Calculated properties

Ba2Pd6ZnAs [C2/m]
functional: r2SCAN meta-GGA
shear modulus: 24.7 GPa
Young's modulus: 66.8 GPa
Poisson ratio: 0.35
density: 8.01 g/cm³
hydrostatic bulk modulus: 74.4 GPa
universal anisotropy index: 1.0